Compound, System, Functional, Wiberg index of the scissile B–O bond to the leaving group, Charge of the central B in Knizia's intrinsic atomic orbital scheme [e], IAO charge on the leaving O [e]
the third transition state in the aqueous cleavage of the B-O bond of B(OH)2-OSi(OH)3 (a cluster model of borosilicate glass) by HF, "1 further explicit water, etchant at 1 mol/L, associative path; at this point: 2 H transfers", ωB97M-V/SMD//B3LYP-D4, 0.64, 0.95, -0.85
second transition state in the aqueous cleavage of the B-O bond of B(OH)2-OSi(OH)3 (a cluster model of borosilicate glass) by HF, "2 further explicit waters, etchant at 1 mol/L, associative path; at this point: H transfer", ωB97M-V/SMD//B3LYP-D4, 0.58, 0.96, -0.81
the second transition state in the aqueous cleavage of the B-O bond of B(OH)2-OSi(OH)3 (a cluster model of borosilicate glass) by acid hydrolysis with H3O⁺, "6 further explicit waters, etchant at 1 mol/L, associative path; at this point: 2 H transfers", ωB97M-V/SMD//B3LYP-D4, 0.64, 0.90, -0.80